DFT results

1. α-cristobalite SiO2(101) with 4.9 single silanols per nm², band of the O-H stretch of hydrogen-bonded OH bonded to Si (one mode per cell) at the reacting site before the step O-HfCl3* + N2H4 → O-HfCl2(NHNH2)* + HCl (earlier: HfCl4 binds at O-H and loses Cl as HCl), 1.6 nm² cell: rev-vdW-DF2 (remark: not checked against measurements) infrared intensity (per cell, field normal to the surface) 120 km/mol
2. otherwise H-terminated Si(001)-2×1, band of the rock of SiH3 bonded to Si (mixed with the motion of the slab's own bonds; 4 modes per cell) at the reacting site after the step Si2H6(g) → SiH3* + SiH3* (at the two atoms of one dimer (bare Si and bare Si)), simulation cell of 2.4 nm²: PBEsol (remark: not checked against measurements; the product may have lower forms) infrared intensity (per cell, field normal to the surface) 0.8 km/mol
3. InGaZnO₄ (amorphous, surface OH: 6.9 nm⁻²), band of the antisymmetric deformation of CH3 bonded to Sn (4 modes per cell) at the reacting site after the step O-SnMe3* + H2O → O-SnMe2(OH)* + CH4 (earlier: SnMe4 binds at O-H and loses Me as CH4), simulation cell of 1.2 nm²: PBEsol (remark: not checked against measurements; one small patch, and a learned potential made the glass; another conformer than in r2SCAN+rVV10; the product may have lower forms) infrared intensity (per cell, field normal to the surface) 4.5 km/mol
4. uncovered (0001) face of ruthenium, band of the twist of CH2 bonded to C and three Ru (one mode per cell) at the reacting site after the step ZnEt2 → ZnEt* + Et*, simulation cell of 1.0 nm²: r2SCAN+rVV10 (remark: not checked against measurements; the product may have lower forms) infrared intensity (per cell, field normal to the surface) 0.0 km/mol
5. β-phase Si₃N₄ (0001) surface with areal densities of 6.0 NH₂/nm² and 6.0 NH/nm², band of the bend of NH bonded to Mo and Si (mixed with the Mo-N stretch of N bonded to C and Mo; one mode per cell) at the reacting site after the step N-H* + Mo(NtBu)2(NMe2)2 → N-Mo(NtBu)2(NMe2)* + HNMe2, simulation cell of 1.5 nm²: PBEsol (remark: not checked against measurements; the product may have lower forms; rough, from few k-points) infrared intensity (per cell, summed over both in-plane directions) 35 km/mol